DFT results

| formula | symmetry | method | formation energy [eV per atom] |
|---|---|---|---|
| hexagonal Ti₄HgCdN₂ | P6̄m2, No. 187 | r2SCAN | -1.12 |